Compound, System, Theory, Remark, Result
CHCHCHCH* → CHCHCH* + CH* on Al-terminated Ni2Al3(10-11), -, harmonic transition-state theory on RPBE//rev-vdW-DF2, -, "log10(kf/s⁻¹) at 200 °C 3.7; log10(kf/s⁻¹) at 300 °C 5.4; log10(kf/s⁻¹) at 400 °C 6.6; log10(k_rev/s⁻¹) at 300 °C, per site at unit coverages -6.3"
elementary step CH3CHCH2* → CH3CCH2* + H* at the Si/Ti-terminated (0001) surface of Ti5Si3, -, harmonic transition-state theory on RPBE//rev-vdW-DF2, the program warned about an electronic state, "log10(kf/s⁻¹) at 200 °C 4.4; log10(kf/s⁻¹) at 300 °C 5.8; log10(kf/s⁻¹) at 400 °C 6.9; log10(k_rev/s⁻¹) at 300 °C, per site at unit coverages -2.4; log10 of the reaction probability per incident gas molecule at 300 °C -4.3"
reaction Mo((CH3)3CN)Cl2* → Mo((CH3)3CN)Cl* + Cl* on Mo(110), -, harmonic transition-state theory on rev-vdW-DF2, "this method missed its lab check on barriers; a bond is so stretched that an adsorbate may be little more than its pieces; no saddle, as the path falls straight to the products", log10(kf/s⁻¹) at 200 °C 13.0; log10(kf/s⁻¹) at 300 °C 13.1; log10(kf/s⁻¹) at 400 °C 13.1
reaction RhCl(CO)2* → Rh(CO)2* + Cl* on Si-terminated MnP-type RhSi(011) (axes b < a < c) precovered with 7.6 CH3 per nm², 1.58 nm² cell, harmonic transition-state theory on RPBE//rev-vdW-DF2, "the surface itself rearranges; the layer rearranges into a higher form than its reference, and a lower one may exist; the barrier may be too high, as the path starts above the reactants' lowest state; the search may have missed a lower arrangement of the layer; may be too fast, as any rise to the separated fragments isn't counted; the reactant is unbound in this method, so this means little", log10(kf/s⁻¹) at 200 °C 6.6; log10(kf/s⁻¹) at 300 °C 7.8; log10(kf/s⁻¹) at 400 °C 8.6
the reaction SiClOCH3* → CH3O* + SiCl* on Si-terminated ZrSi2(021) (axes c < a < b), -, harmonic transition-state theory on rev-vdW-DF2, "this method missed its lab check on barriers; the barrier may be too low, as DFT didn't follow the whole path", "log10(kf/s⁻¹) at 200 °C 6.2; log10(kf/s⁻¹) at 300 °C 7.2; log10(kf/s⁻¹) at 400 °C 7.9; log10(k_rev/s⁻¹) at 300 °C, per site at unit coverages 0.8"
*CO2 → *CO + *O on Rh(211) predosed with oxygen to 7.5 atoms nm⁻², 1.07 nm² cell, harmonic transition-state theory on optB88-vdW//rev-vdW-DF2, "the same calculation in rev-vdW-DF2 missed its lab check on clean surfaces' barriers; the barrier may be too high, as the path starts above the reactants' lowest state; the layer rearranges into a higher form than its reference, and a lower one may exist", "log10(kf/s⁻¹) at 200 °C -1.5; log10(kf/s⁻¹) at 300 °C 0.6; log10(kf/s⁻¹) at 400 °C 2.1; log10(k_rev/s⁻¹) at 300 °C, per site at unit coverages 6.9; log10 of the reactive sticking coefficient at 300 °C, neglecting site blocking by the layer -10.9"
surface reaction Si2Cl6(ads) → 2 SiCl3(ads) on Si-terminated CoSi2(111) with 3.6 CO per nm² coadsorbed, 1.12 nm² cell, harmonic transition-state theory on rev-vdW-DF2, "this method missed its lab check on clean surfaces' barriers; only an estimate, as no saddle converged; may be too fast, as any rise to the separated fragments isn't counted", "log10(kf/s⁻¹) at 200 °C 2.0; log10(kf/s⁻¹) at 300 °C 3.8; log10(kf/s⁻¹) at 400 °C 5.1; log10 of the reactive sticking coefficient at 300 °C, neglecting site blocking by the layer -8.1"
the reaction Al(C2H5)2(EtCp)* → Al(C2H5)2* + (EtCp)* on Al/Ru-terminated RuAl(110), -, harmonic transition-state theory on optB88-vdW//rev-vdW-DF2, "the same calculation in rev-vdW-DF2 missed its lab check on barriers; an adsorbate's ring lies on the surface, and has nearly left its metal", log10(kf/s⁻¹) at 200 °C 12.0; log10(kf/s⁻¹) at 300 °C 12.4; log10(kf/s⁻¹) at 400 °C 12.6
reaction Ti(N(CH3)2)4* → Ti(N(CH3)2)3* + N(CH3)2* on Si-terminated C54-TiSi2(111) precovered with 3.9 N(CH3)2 per nm², 1.82 nm² cell, harmonic transition-state theory on optB88-vdW//rev-vdW-DF2, "the same calculation in rev-vdW-DF2 missed its lab check on clean surfaces' barriers; the search may have missed a lower arrangement of the layer; may be too fast, as any rise to the separated fragments isn't counted", "log10(kf/s⁻¹) at 200 °C -14.2; log10(kf/s⁻¹) at 300 °C -9.9; log10(kf/s⁻¹) at 400 °C -6.8; log10 of the reactive sticking coefficient at 300 °C, neglecting site blocking by the layer -21.2"
chd* → cyclo[CH2CHCHCHCHCH]* + H* on Ir(111) at a CH2CHCH2 precoverage of 2.9 nm⁻², "1.03 nm² cell, chd: 1,3-cyclohexadiene", harmonic transition-state theory on rev-vdW-DF2, "this method missed its lab check on clean surfaces' barriers; the layer rearranges into a higher form than its reference, and a lower one may exist; may be too fast, as any rise to the separated fragments isn't counted", log10(kf/s⁻¹) at 200 °C 7.2; log10(kf/s⁻¹) at 300 °C 8.2; log10(kf/s⁻¹) at 400 °C 9.0
splitting of surface-bound MoOCl4 into adsorbed MoOCl3 and one chlorine adatom on the silicon-terminated (110) face of Mo3Si precovered with 14.8 oxygen atoms per square nanometer, 1.35 nm² cell, harmonic transition-state theory on r²SCAN+rVV10//rev-vdW-DF2, "the same calculation in rev-vdW-DF2 missed its lab check on clean surfaces' barriers; the surface itself rearranges; an adsorbed state may be short-lived; only a state on top of the layer, and a chemisorbed one may have been missed; it may split as it lands; the layer has a lower arrangement that the search missed; the layer rearranges into a higher form than its reference, and a lower one may exist; may be too fast, as any rise to the separated fragments isn't counted", log10(kf/s⁻¹) at 200 °C 12.1; log10(kf/s⁻¹) at 300 °C 12.1; log10(kf/s⁻¹) at 400 °C 12.1
reaction Ru(cymene)(chd)* → Ru(cyclo[C(C(CH3)2)CHCHC(CH3)CHCH])(chd)* + H* on Ru(0001) precovered with 5.0 O per nm², "1.59 nm² cell, chd: 1,3-cyclohexadiene, cymene: p-cymene", harmonic transition-state theory on r²SCAN+rVV10//rev-vdW-DF2, "the same calculation in rev-vdW-DF2 missed its lab check on clean surfaces' barriers; may be too fast, as any rise to the separated fragments isn't counted", log10(kf/s⁻¹) at 200 °C 10.1; log10(kf/s⁻¹) at 300 °C 10.5; log10(kf/s⁻¹) at 400 °C 10.9